DFT results

r2SCAN run on Zr at the Σ11 (113)[1-10] symmetric tilt grain boundary in fcc Rh, substituting for Rh 2.3 Å from the boundary plane, one solute atom per 0.84 nm² (remark: this method missed its lab check) finished: segregation energy from a substitutional site in bulk Rh (negative if bound) = -0.01 eV